First-principles data

- CuAg₃Br₈ (R3̄m), pressure: 1 GPa: r²SCAN reflectance at 589 nm 34.41 %, refractive index at 589 nm 1.038, extinction coefficient at 589 nm 1.475, refractive index at 193 nm 2.172, extinction coefficient at 193 nm 0.648
- Ga2GeO5 (Cmcm): r²SCAN volume 11 Å³ per atom
- Sc2BiS (R-3m): HSE (remark: without LO-TO splitting) highest zone-center phonon 298 cm⁻¹
- Hf2CrNi (P4/mmm): GGA-PBEsol lowest optical phonon at the zone centre (negative if imaginary) 83.51 cm⁻¹
- ScCaSb₂ (I4/mmm), (001) plane strained biaxially by +1.2%: rev-vdW-DF2 density of states within about 0.2 eV of the Fermi level 0.737 states/eV per atom
- AgPSe (Pnma), (001) plane strained biaxially by +1.6%: GGA-PBEsol volume 22 Å³ per atom
- In₃AlN₃As (Pm): rev-vdW-DF2 volume 17 Å³ per atom
- Ru₂ZrSi₃ (I4/mmm): optPBE-vdW calculated band gap 0.0 eV